First-principles data

Within HSE06-D3(BJ)//r²SCAN+rVV10 with a ωB97M-V cluster correction, the reaction Si-H* + FeCp2 → Si-Fe(C5H5)* + CpH (ligand exchange on a hydrogen-ended surface) on Si(100)-(2×1), with one H on each dimer atom (1.18 nm² cell) (remark: not checked against measurements) is found to have an E_ads before reaction (negative = bound) of -0.59 eV and an energy of reaction from isolated reactants to adsorbed products, before any product desorbs of 1.56 eV.
Within rev-vdW-DF2//r²SCAN+rVV10, the reaction Sb(CH3)3(g) → Sb(CH3)2* + CH3* (dissociative adsorption; the two halves go to facing atoms of two dimer rows) at whichever two nearby dimer atoms give the lowest path (bare Ge and bare Ge) on 2×1 reconstruction of the clean Ge(001) surface (in-plane supercell area 2.56 nm²) (remark: not checked against measurements) is found to have an E_ads before reaction (negative = bound) of -1.20 eV, a reaction energy relative to the separated reactants of -1.44 eV and an energy of the product at the best site found, relative to the separated reactants of -1.91 eV.
Within HSE06-D3(BJ)//r²SCAN+rVV10, the reaction O-B(OiPr)2* + H2O → O-B(OH)(OiPr)* + iPrOH (co-reactant's ligand exchange; following O-H* + B(OiPr)3 → O-B(OiPr)2* + iPrOH; the grafted B is bonded to one O of the surface) on α-cristobalite SiO2(101) surface with 4.9 single silanol groups/nm² (A_cell = 1.63 nm²) (remark: not checked against measurements) is found to have an adsorption energy E_ads of the reactant (negative = exothermic) of -0.62 eV, a ΔE_rxn (separated reactants → separated products) of 0.49 eV, a ΔE from infinitely separated reactants to infinitely separated products for the best of the sites tested of 0.16 eV, an E(adsorbed products before desorption) − E(separated reactants) of -0.38 eV and a desorption energy of the gas-phase product of 0.87 eV.
The etch step *GeF + HF(g) → *GeF-F + H (on 1 O) (HF splitting its H-F bond) on fluorinated rutile GeO2(110) with 5.6 terminal and 5.6 bridging F per nm² (A_cell = 1.07 nm²) was studied in r²SCAN+rVV10 (remark: not checked against measurements; sensitive to the slab's thickness), where its adsorption energy E_ads before reaction (negative = exothermic) equals -0.36 eV.
Within rev-vdW-DF2//r²SCAN+rVV10, the ligand transfer F* + Ga(NMe2)3 → NMe2* + GaF(NMe2)2, which hands NMe2 to a top Al atom (originally bonded to 3 O and 3 F) on fluorinated α-Al2O3(0001), with 15.3 F per nm² (1.37 nm² cell) (remark: not checked against measurements) is found to have an E_ads before reaction (negative = bound) of -0.54 eV and a ΔE (separated reactants → separated products, most stable surface structure found) of 1.28 eV.
The etch step H2O2(g) → H2O (near the surface, with no covalent bond to it) + O (on its neighbour Si and a further Si), with the surface's Si-Si parted (the first reaction of H2O2 near the Ge-Si back bond of (*Si)2(*SiH)GeH) on Si0.5Ge0.5(100)-(2×1), with one H on each dimer atom (near the site: one Si atom starts bonded to Si at 2.35, Ge at 2.38, Ge at 2.40, Ge at 2.41 Å, 1.22 nm² cell) was studied in HSE06-D3(BJ)//r²SCAN+rVV10 (remark: not checked against measurements; one random arrangement of the alloy), where its E_ads before reaction (negative = bound) equals -0.27 eV and its reaction energy from the separated reactants to the product equals -4.91 eV.
The reaction O-H* + ZrCp(NMe2)3 → O-Zr(C5H5)(NMe2)2* + HNMe2 (first ligand exchange) on hydroxylated HfO2(-111) (monoclinic) with 2.3 terminal OH, 2.3 bridging OH and 2.3 H2O per square nanometre (in-plane supercell area 1.31 nm²) was studied in r²SCAN+rVV10 (remark: not checked against measurements), where its E_ads before reaction (negative = bound) equals -1.10 eV, its ΔE_rxn from the separated reactants to the separated products equals -1.66 eV and its energy of reaction from isolated reactants to adsorbed products, before any product desorbs equals -1.31 eV.
Within HSE06-D3(BJ)//r²SCAN+rVV10, the reaction O-H* + WF6 → O-WF5* + HF (first ligand exchange) on hydroxylated m-ZrO2(-111) slab carrying 2.3 terminal OH, 2.3 bridging OH and 2.3 H2O per square nanometre (A_cell = 1.33 nm²) (remark: not checked against measurements) is found to have an adsorption energy E_ads of the reactant (negative = exothermic) of -1.86 eV, a ΔE_rxn (separated reactants → separated products) of -1.59 eV, a ΔE from infinitely separated reactants to infinitely separated products for the best of the sites tested of -1.73 eV, an E(adsorbed products before desorption) − E(separated reactants) of -2.15 eV and a desorption energy of the gas-phase product of 0.56 eV.
Within HSE06-D3(BJ)//r²SCAN+rVV10 with a ωB97M-V cluster correction, the etch step (*C)2(*CH)CH + HCl(g) → (*C)2(*CH)CCl + H2(g) (HCl replacing H) on diamond(100)-(2×1) with each dimer atom capped by one H (A_cell = 1.01 nm²) (remark: not checked against measurements) is found to have an adsorption energy E_ads before reaction (negative = exothermic) of -0.14 eV, a ΔE (separated reactants → separated products) of 0.62 eV, a ΔE_rxn from isolated reactants to adsorbed products (before desorption) of 0.57 eV and a desorption energy of the gas-phase product of 0.05 eV.
Within HSE06-D3(BJ)//r²SCAN+rVV10, the etch step (*N)3SiF + H(g) → (*N)2SiF• + *NH (H• breaking the Si-N back bond, from the N side) on amorphous Si3N4 with 4.3 F and 4.3 NH per nm² (at a site with one Si that starts bonded to F at 1.58, N at 1.73, N at 1.77 and N at 1.80 Å, whose 1.73 Å bond breaks, 1.16 nm² cell) (remark: not checked against measurements; one patch of a glass that a learned potential made; one site of one small amorphous model; the surface is metastable, as it has a lower form) is found to have an adsorption energy E_ads before reaction (negative = exothermic) of 0.03 eV and a product energy relative to the separated reactants at the best site found of -0.97 eV.
Within r²SCAN+rVV10, the reaction SiHCl3(g) → SiCl3* + H* (dissociative adsorption) at the two atoms of one dimer (bare Si and bare Si) on otherwise H-covered 3C-SiC(001)-2×1 (1.52 nm² cell) (remark: not checked against measurements) is found to have an E_ads before reaction (negative = bound) of -0.51 eV and a reaction energy relative to the separated reactants of -2.91 eV.
The reaction O-H* + GaMe2(OiPr) → O-GaMe(OiPr)* + CH4 (first ligand exchange) on hydroxylated beta-Ga2O3 (010) surface with 5.8 terminal and 5.8 bridging OH groups per square nanometre (in-plane supercell area 1.37 nm²) was studied in r²SCAN+rVV10 (remark: not checked against measurements), where its E_ads before reaction (negative = bound) equals -2.03 eV and its E_rxn at the most stable site found (separated products vs. separated reactants) equals -2.85 eV.
Within ωB97M-V//r²SCAN+rVV10, the reaction Ga(CH3)3(g) → Ga(CH3)2* + CH3* (dissociative adsorption; Ga(CH3)2 goes to the N atom and CH3 to the B atom) at two bonded surface atoms (bare B and bare N) on adsorbate-free GaN(10-10) (in-plane supercell area 1.32 nm²) (remark: not checked against measurements) is found to have an E_ads before reaction (negative = bound) of -1.50 eV and a reaction energy relative to the separated reactants of -1.21 eV.
Within HSE06-D3(BJ)//r²SCAN+rVV10, the ligand transfer F* + HCl → Cl* + HF, which hands Cl to a top Al atom (originally bonded to 5 F) on 5-fold site of α-AlF3(01-12) (1.92 nm² slab cell) (remark: not checked against measurements) is found to have an E_ads before reaction (negative = bound) of -0.99 eV.
The etch step (*NH)(*O)SiF2 + HF(g) → (*NH)SiF3 + *OH (HF breaking the Si-O back bond; once the site has reacted with 1 HF) on amorphous Si2N2O surface bearing 1.7 NH2 groups, 3.4 OH groups and 3.4 NH groups per square nanometer (reactive Si, pre-reaction bond lengths F 1.58, F 1.60, O 1.62, N 1.68 Å, 1.62 Å bond broken, 1.18 nm² supercell) was studied in RPBE//r²SCAN+rVV10 (remark: not checked against measurements; one patch of a glass that a learned potential made; one site of one small amorphous model; the surface is metastable, as it has a lower form), where its adsorption energy E_ads before reaction (negative = exothermic) equals -0.67 eV and its product energy relative to the separated reactants at the best site found equals -0.83 eV.
The reaction Ge2H6(g) → Ge2H5* + H* (dissociative adsorption; Ge2H5 goes to the Sn atom and H to the Ge atom) at neighbouring atoms of two dimers in one row (bare Ge and bare Sn) on 2×1 reconstruction of the clean Ge(001) surface (in-plane supercell area 2.56 nm²) was studied in RPBE//r²SCAN+rVV10 (remark: not checked against measurements), where its E_ads before reaction (negative = bound) equals 0.21 eV and its reaction energy relative to the separated reactants equals -0.43 eV.
Within rev-vdW-DF2//r²SCAN+rVV10, the reaction O-H* + SnCl2 → O-SnCl* + HCl (first ligand exchange) on hydroxylated rutile-phase SnO2(110) bearing 4.7 terminal and 4.7 bridging OH groups per nm² (in-plane supercell area 1.29 nm²) (remark: not checked against measurements; other bonds change too; sensitive to the slab's thickness) is found to have an E_ads before reaction (negative = bound) of -1.23 eV.
Within rev-vdW-DF2//r²SCAN+rVV10, the reaction WF6 → WF5* + F* (dissociative adsorption) on bare RuO2 film surface, (110) orientation (in-plane supercell area 1.18 nm²) (remark: not checked against measurements; its electronic state is in doubt; r2SCAN+rVV10's magnetism here may be an artefact) is found to have an E_ads before reaction (negative = bound) of -1.08 eV, a reaction energy relative to the separated reactants of -1.54 eV and an energy of the product at the best site found, relative to the separated reactants of -1.88 eV.